Computed values

Compound; Case; Theory; Remark; ΔEf w.r.t. 0.25 CaTiO3 + 0.75 NdAlO3 (both perovskite) [meV per formula unit]
perovskite CaTiO3 with 6 Ca replaced by Nd and 6 Ti by Al in a supercell of 8 formula units; one quasi-random cell, stress-free; r²SCAN+rVV10; not checked against measurements; 60.6